{"compound": "LiTiO2", "space_group": "Fddd, orthorhombic", "method": "r2SCAN+U", "magnetization M [Bohr magnetons per atom]": 0.00}
{"compound": "FeMoN2", "space_group": "P63/mmc, hexagonal", "method": "r2SCAN meta-GGA", "magnetization M [Bohr magnetons per atom]": 0.00}
{"compound": "NiAs2O4", "space_group": "P42/mbc, tetragonal", "method": "r2SCAN+U", "magnetization M [Bohr magnetons per atom]": 0.00}
{"compound": "TeO2 (tellurium dioxide)", "space_group": "Ima2, orthorhombic", "method": "HSE06 hybrid DFT", "magnetization M [Bohr magnetons per atom]": 0.00}
{"compound": "Mg2SnO4 (magnesium orthostannate)", "space_group": "Cmmm, orthorhombic", "method": "r2SCAN meta-GGA", "magnetization M [Bohr magnetons per atom]": 0.00}
{"compound": "MgSi", "space_group": "P21/m, monoclinic", "method": "r2SCAN meta-GGA", "magnetization M [Bohr magnetons per atom]": 0.00}
{"compound": "NaScTi7O16", "space_group": "Pmm2", "method": "B3LYP", "magnetization M [Bohr magnetons per atom]": 0.00}
{"compound": "Sn3Te2Se", "space_group": "Cm, monoclinic", "method": "r2SCAN+rVV10", "magnetization M [Bohr magnetons per atom]": 0.00}
{"compound": "MgBe2N2", "space_group": "P-3m1", "method": "r2SCAN meta-GGA", "magnetization M [Bohr magnetons per atom]": 0.00}
{"compound": "AgCu4Ta3O12", "space_group": "P-1", "method": "r2SCAN+U", "magnetization M [Bohr magnetons per atom]": 0.00}
{"compound": "ZrSiTe (zirconium silicon telluride)", "space_group": "P4/nmm, tetragonal", "method": "r2SCAN+rVV10", "magnetization M [Bohr magnetons per atom]": 0.00}
{"compound": "Zr6PtPb", "space_group": "F4132, cubic", "method": "r2SCAN meta-GGA", "magnetization M [Bohr magnetons per atom]": 0.00}